DFT results

When Mg2Hf2Ti [I4/mmm] is calculated with PBEsol, the formation enthalpy is 0.02 eV atom⁻¹. When CdSn4S5 [R-3m] is calculated with MACE-MPA-0 (machine-learned potential), the formation enthalpy is -0.42 eV atom⁻¹. When tetragonal Ti2ZnGa [P4/mmm] is calculated with RPA@r²SCAN, the formation enthalpy is -0.37 eV atom⁻¹. We ran LDA on monoclinic nickel diphosphide and found that its formation enthalpy is -0.46 eV atom⁻¹. Measurements on NiP2 (C2/c) find a formation enthalpy of -129.3 kJ/mol (298 K, relative to white phosphorus). We ran r²SCAN+D3(BJ) on orthorhombic KLaGe2O6 [Imm2] and found that its formation enthalpy is -2.35 eV atom⁻¹. We ran PET-MAD-S 1.6 (machine-learned potential) on cubic V3PdN [Pm-3m] and found that its formation enthalpy is -0.72 eV atom⁻¹. We ran vdW-DF-cx on YIr4In [F-43m] (remark: doubtful: it includes the strain energy of another functional's geometry) and found that its formation enthalpy is -0.37 eV atom⁻¹. We ran HSE06 on AuCrO2 [Cmcm] and found that its formation enthalpy is -1.49 eV atom⁻¹. We ran LDA on tetragonal TiSi4C5 [I-4m2] (remark: doubtful: it includes the strain energy of another functional's geometry) and found that its formation enthalpy is -0.18 eV atom⁻¹. We ran PBEsol on cubic CdPtNiPb [F-43m] and found that its formation enthalpy is 0.04 eV atom⁻¹. We ran MS2 on TaCu2Al [P4/mmm] (remark: doubtful: it includes the strain energy of another functional's geometry) and found that its formation enthalpy is -0.12 eV atom⁻¹. We ran r²SCAN on RbKCaSnO4 [P2/m] and found that its formation enthalpy is -2.12 eV atom⁻¹. When trigonal PbZnSeTe [P3m1] is calculated with r²SCAN, the formation enthalpy is -0.49 eV atom⁻¹. We ran vdW-DF2 on tetragonal ScZr2 [I4/mmm] and found that its formation enthalpy is 0.04 eV atom⁻¹. We ran LDA on rhombohedral FeZnSn2O6 [R3] (remark: doubtful: it includes the strain energy of another functional's geometry) and found that its formation enthalpy is -1.60 eV atom⁻¹. When trigonal ZrHf2SSe5 [P3m1] is calculated with r²SCAN+rVV10, the formation enthalpy is -1.61 eV atom⁻¹. We ran LDA on rhombohedral Ga5N2AsSb2 [R3m] (remark: doubtful: it includes the strain energy of another functional's geometry) and found that its formation enthalpy is 0.03 eV atom⁻¹. When rhombohedral ordered BeS0.2Te0.8 [R3m] is calculated with MS1 (remark: doubtful: it includes the strain energy of another functional's geometry), the formation enthalpy is -0.54 eV atom⁻¹. We ran TM on tetragonal potassium tellurate [I4/mmm] and found that its formation enthalpy is -1.56 eV atom⁻¹. We ran SCAN on HgTe [F-43m] and found that its formation enthalpy is -0.19 eV atom⁻¹. When it is measured, the formation enthalpy is -7.6 kcal/mol, or -0.165 eV/atom (298 K). We ran r²SCAN on orthorhombic Ta4ZnPd5 [Cmmm] and found that its formation enthalpy is -0.24 eV atom⁻¹. When monoclinic CaLi2SiSTe3 [Cm] is calculated with HSE06, the formation enthalpy is -1.04 eV atom⁻¹. When cubic YScIrNi [F-43m] is calculated with SevenNet-l3i5 (machine-learned potential), the formation enthalpy is -0.69 eV atom⁻¹. We ran PBEsol on tetragonal Ba4SbBiO [I4mm] and found that its formation enthalpy is -1.54 eV atom⁻¹.